pristine Cu(111) against a methylated amorphous SiO2 model of SiOCH bearing 2.8 Si-CH3 and 1.4 OH groups per nm², initial uptake of bis(acetylacetonato)dicarbonylruthenium with no inhibitor, p_precursor = 10 Pa
functional: transition-state theory on r2SCAN+rVV10 (no better than guessing on published processes)
remark: this method missed its lab check on sticking probabilities; first steps on ideal surfaces, not a film's selectivity; one patch of a glass that a learned potential made; the limits are for a further step that takes 1 s or no time; the slab may have a lower form; this approach missed its lab check on selectivity; uptake on Cu(111) may be too high
lower bound on the uptake rate on Cu(111) relative to that on SiOCH at 150 °C, as log10: 10.5
upper bound of log_10(r_Cu(111)/r_SiOCH), r = uptake rate, at 150 °C: 12.1